[HSEsol] TiCoAs (Pnma), Zr substituting for Ti, 1 out of 8: electronic DOS in a window of about ±0.4 eV centered on the Fermi energy = 0.254 states/eV per atom
[HSE] Hf4TiV2N7 (R3m), Nb substituting for Hf (site 4 of 4), Nb doping level: 25% (remark: not the ground state; doubtful): electronic DOS in a window of about ±0.4 eV centered on the Fermi energy = 0.341 states/eV per atom
[GGA-PBEsol] PrCu2Ge2 (I4/mmm), neutral Pr vacancy, 25-atom cell: electronic DOS in a window of about ±0.4 eV centered on the Fermi energy = 1.246 states/eV per atom, spin polarization P close to the Fermi level = 70.81 %, net μ_spin per cell = 8.467 μ_B, highest spin magnetic moment among all atomic sites = 2.014 μ_B
[GGA-PBEsol] MoWSi6C8 (Amm2): electronic DOS in a window of about ±0.4 eV centered on the Fermi energy = 0.508 states/eV per atom, excess enthalpy over a mechanical mixture of Fmm2 MoSi3C4 and Fmm2 WSi3C4 = 0.196 meV atom⁻¹
[r2SCAN+SOC] rock-salt HfN (Fm-3m), Re substituting for Hf, 1 in 16: electronic DOS in a window of about ±0.4 eV centered on the Fermi energy = 0.302 states/eV per atom
[r2SCAN+D3(BJ)] Zr5P2S4 (R-3m), neutral Zr vacancy (site 3 of 3), 33-atom cell: electronic DOS in a window of about ±0.4 eV centered on the Fermi energy = 0.439 states/eV per atom
[HISS] RuRhAlSi (F-43m), neutral missing Al atom, 32-atom simulation cell: electronic DOS in a window of about ±0.4 eV centered on the Fermi energy = 0.096 states/eV per atom
[r2SCAN+SOC] Ra2ScWO6 (Fm-3m): electronic DOS in a window of about ±0.4 eV centered on the Fermi energy = 0.300 states/eV per atom
[GGA-PBEsol] Sc3MgO (Pm-3m): electronic DOS in a window of about ±0.4 eV centered on the Fermi energy = 0.729 states/eV per atom, modulus of rigidity (Hill average) = 66.57 GPa, Young's modulus (Voigt–Reuss–Hill average) = 160.6 GPa, elastic tensor component C11 = 163.7 GPa, elastic tensor component C12 = 54.94 GPa, elastic tensor component C44 = 76.21 GPa
[GGA-PBEsol] silver antimony ditelluride (AgSbTe2) (P-3m1), neutral missing Te atom (next to 6 Sb), 36-atom simulation cell: electronic DOS in a window of about ±0.4 eV centered on the Fermi energy = 0.444 states/eV per atom
[GGA-PBEsol] FeCo (Pmma): electronic DOS in a window of about ±0.4 eV centered on the Fermi energy = 1.766 states/eV per atom, spin polarization P close to the Fermi level = 33.87 %, highest spin magnetic moment among all atomic sites = 0.934 μ_B; vs lab value: FeCo (Pm-3m): ordered moment 2.8 μB (for Fe, ordered alloy, approximate, neutron diffraction and magnetization)
[r2SCAN+SOC] Mg5ZnGa2 (P63/mmc), Ca substituting for Mg (4-fold site), 1 out of 30: electronic DOS in a window of about ±0.4 eV centered on the Fermi energy = 0.256 states/eV per atom